{"formula": "orthorhombic Ni2 Pd1 Pt1", "sg": "Pmmm", "case": "neutral V_Pt, 32-atom cell", "xc": "DFT-PBE", "average nearest-neighbor outward relaxation at the defect site [Å]": -0.062, "largest atomic shift in the host crystal [Å]": 0.066}
{"formula": "demicheleite-(Br) (BiSBr)", "case": "neutral V_S, 24-atom cell", "xc": "r2SCAN+D3(BJ)", "average nearest-neighbor outward relaxation at the defect site [Å]": -0.178, "largest atomic shift in the host crystal [Å]": 0.464}